Simulation summary

formula, space group, system, functional, remark, result, measured
K2TaNbO6, #123, -, PBE, -, formation energy -2.61 eV/atom, -
KYF4, #166, shear strain of +4.5% between the [0001] and [1-100] directions, SevenNet-0 (machine-learned potential), without LO-TO splitting, highest zone-center phonon 428 cm-1, -
KLaSn2O6, P4/mmm, +1% biaxial strain in the (110) plane, PBEsol+D3(BJ), -, calculated smallest direct gap 2.159 eV, -
Li2NbBiO6, R3, +1% uniaxial strain along [0001], PBE, -, calculated smallest direct gap 1.800 eV, -
orthorhombic SiSe2, -, -, LDA, -, hole mass (harmonic mean over directions) 1.334 m_e, -
ordered K2Te0.75Se0.25, #221, -, HSE06@PBE, -, calculated band gap 2.71 eV, -
IrO2, P42/mnm, -, PBEsol, -, bulk modulus 300 GPa, -
ordered Sn0.5Ge0.5O, #129, ε_biax = +0.75% in the (001) plane, LDA, -, "energy relative to the unstrained cell 1.122 meV/atom; mean in-plane stress, positive in tension 1.566 GPa", -
Y4AlGaN6, Cm, on the lattice of In4AlGaN6, LAK, doubtful, hole mass (harmonic mean over directions) 2.045 m_e, -
Co3Ni, P2/m, +0.5% uniaxial strain along [001], EAM (force field), -, volume 11.2 Å³/atom, -
rutile TiO2, -, -, LDA+U, -, calculated smallest direct gap 2.109 eV, smallest direct gap = 3.2 eV (rutile)
NaAuO, #67, -, MACE-MPA-0 (machine-learned potential), without LO-TO splitting, highest zone-center phonon 559 cm-1, -
NbTiO4, #14, -, PBEsol, -, shortest distance from Nb to another atom 1.999 Å, -
ordered MoS1.5Se0.5, -, "freestanding sheet, in-plane strain: -2.4%, biaxial", LDA, doubtful, electron affinity 4.45 eV, -
Zn5HgSe5Te, P3m1, -, Stillinger-Weber (force field), without LO-TO splitting, highest zone-center phonon 327 cm-1, -
ordered Cd0.5Zn0.5S, #156, -, PET-OMat-S (machine-learned potential), -, volume 23.1 Å³/atom, -
Ru4Ir, #164, -1% axial strain in the [0001] direction, LDA, -, density of states within about 0.2 eV of the Fermi level 0.819 states/eV per atom, -
SnBiSbTe4, -, freestanding sheet, PBEsol, -, electron affinity 4.31 eV, -
Ba3ZrTi2O9, P4mm, at 15 GPa, PET-OMat-S (machine-learned potential), -, volume 12.8 Å³/atom, -
zinc blende ZnO, -, ε_biax = -4.5% in the (110) plane, WC, -, "energy relative to the unstrained cell 30.46 meV/atom; mean in-plane stress, positive in tension -8.774 GPa", -
NaLaHf2O6, #38, -, PBE, -, hole mass (harmonic mean over directions) 1.473 m_e, -
ordered Ta0.5Nb0.5N, #174, -, PBE+rVV10L, doubtful, density of states within about 0.4 eV of the Fermi level 0.135 states/eV per atom, -
RbKHgO2, #107, +2.4% axial strain in the [001] direction, PBE, -, calculated smallest direct gap 1.960 eV, -
TaRuRhCo, #47, +3% axial strain in the [010] direction, PBEsol, without LO-TO splitting, highest zone-center phonon 226 cm-1, -